DFT results

DFT (r2SCAN) gives Mn2CrSn in F-43m, no. 216 a formation energy from the elements of 0.25 eV per atom. PET-OMat-S (machine-learned potential) gives Zn5Ge in C2/m, no. 12 a formation energy from the elements of 0.07 eV per atom. DFT (PBEsol) gives Sr2GeSe3 in P-3m1, no. 164 a formation energy from the elements of -1.40 eV per atom. MACE-MPA-0 (machine-learned potential) gives RhPt2Zn3 in P4/mmm, no. 123 a formation energy from the elements of -0.51 eV per atom. DFT (LDA) predicts that Au2AgIn in P4/mmm, no. 123 has a formation energy from the elements of -0.14 eV per atom. DFT (r2SCAN) predicts that Sc2Co4BCSi2 in Amm2, no. 38 has a formation energy from the elements of -0.53 eV per atom. DFT (LDA) gives silver aluminium selenide (AgAlSe2) in R-3m, no. 166 a formation energy from the elements of -0.52 eV per atom. optB88-vdW gives PtCd5 in P-62m, no. 189 (remark: doubtful: it includes the strain energy of another functional's geometry) a formation energy from the elements of -0.08 eV per atom. DFT (PBEsol) predicts that rock-salt zirconium carbide in Fm-3m, no. 225 has a formation energy from the elements of -0.93 eV per atom. Measurements on it find a formation enthalpy of -0.974 eV/atom (298 K). DFT (PBEsol) gives NbPSe in Immm, no. 71 a formation energy from the elements of -0.82 eV per atom. hybrid DFT (HSE06) gives MgHg3Se3Te in P3m1, no. 156 a formation energy from the elements of -0.56 eV per atom. DFT (PBEsol) predicts that Ti2WAl3 in P-3m1, no. 164 has a formation energy from the elements of -0.24 eV per atom. hybrid DFT (HSE06) predicts that Fe9AlZn2 in P-3m1, no. 164 has a formation energy from the elements of -0.04 eV per atom. DFT (r2SCAN) predicts that RbK4AuSb2 in R-3m, no. 166 has a formation energy from the elements of -0.61 eV per atom. DFT (LDA) predicts that ScGaSb2Te6 in R3m, no. 160 has a formation energy from the elements of -0.40 eV per atom. r2SCAN+D3(BJ) predicts that Cs2NaRhI4Br2 in C2/m has a formation energy from the elements of -1.45 eV per atom.